First-principles data

PBEsol predicts that baddeleyite-type TaNO(110) (7.0 Å thick film) has an electron affinity (EA) of 3.69 eV.
LDA predicts that a freestanding sheet of Mo2S3Te (#26) (3-layer slab) (remark: doubtful) has an electron affinity (EA) of 6.07 eV.
SG4 predicts that the (110) surface of CdSbO2Cl (P21/m) (13.2 Å film) has an electron affinity (EA) of 3.74 eV.
rev-vdW-DF2 gives the (0001) surface of Li3As (lithium arsenide) (#194) (7.8 Å thick film) an electron affinity (EA) of 2.08 eV.
vdW-DF2 predicts that NaFeO6I(11-20) (#149) (10.0 Å thick film) (remark: doubtful) has an electron affinity (EA) of 6.82 eV.
r²SCAN predicts that Sn4GeTe5(100) (#79) (14.7 Å thick film) has an electron affinity (EA) of 3.74 eV.
HSE06 predicts that the (11-20) surface of CdZn2S2Se (R3m) (9.8 Å film) has an electron affinity (EA) of 3.59 eV.
SG4 predicts that TlCdInBr6(11-20) (#149) (3.5 Å thick film) has an electron affinity (EA) of 3.38 eV.